Ca6CuAu2Bi3 [Immm, no. 71] was studied in HSE06 (remark: doubtful: it includes the strain energy of another functional's geometry), where its alloy formation enthalpy from the Fm-3m parent compounds Ca2AuBi and Ca2CuBi equals -0.746 meV per atom.